Computed values

| compound | space group | system | functional | result |
|---|---|---|---|---|
| TiCo2Ga | Fm-3m | Sc substituting for Ti, 1 in 8 | PBEsol+DMFT | maximum PM-phase persistent d-shell moment 0.346 μB; largest instantaneous d-shell magnetic moment 1.577 μB |
| Al1 Cu1 V1 | P4/nmm, no. 129 | - | PBEsol+DMFT | maximum PM-phase persistent d-shell moment 0.240 μB; largest instantaneous d-shell magnetic moment 1.893 μB; quasiparticle mass renormalisation 1.224 |